Computed values

At the r²SCAN level, the recoil ejection of N from the surface of bare β-Si3N4(10-10) (kick along the outward normal to the N atom, which has 3 N-Si bonds to the surface and lies 0.02 Å below the highest atom, 1.32 nm² cell at 0 K) shows a mean length of its N-Si bonds to the surface (before the kick) of 1.71 Å, a Bader charge of the kicked N (before the kick) of -2.28 e and a mean Bader charge of the Si bonded to it (before the kick) of 2.98 e.